the reaction MoH2Cp2* → MoH2(Cp)* + (Cp)* on Mo(110) precovered with 1.1 (Cp) per nm², 1.75 nm² cell by optB88-vdW//rev-vdW-DF2 (remark: the same calculation in rev-vdW-DF2 missed its lab check on clean surfaces' barriers; the barrier may be far too high, as the path may not begin at the reactant's lowest pose; the clean surface was searched harder than the layer; the clean surface's value is doubtful) => difference in gas-referenced transition-state energy between the covered and clean surfaces (covered − clean) 0.45 eV
clean Ir(111) surface, C atom (in C6H5CoO; bonded to H, 2 C and Co; one of 5 alike) of the adsorbed product of the step CoCp(CO)2 → Co(C5H5)(CO)* + CO*, coverage 0.98 × 10¹⁴ cm⁻² by r2SCAN ΔSCF on r2SCAN+rVV10 geometries (remark: not checked against measurements; the product may have lower forms) => core-level C 1s binding-energy shift (relative to C bonded to H, 2 C and Co in gaseous CoCp(CO)2, after adding the adsorbate-free surface's work function) -1.13 eV, initial-state part of the C 1s shift (relative to C bonded to H, 2 C and Co in gaseous CoCp(CO)2, after adding the adsorbate-free surface's work function) 1.26 eV, final-state (screening) part of the C 1s shift (relative to C bonded to H, 2 C and Co in gaseous CoCp(CO)2, after adding the adsorbate-free surface's work function) -2.39 eV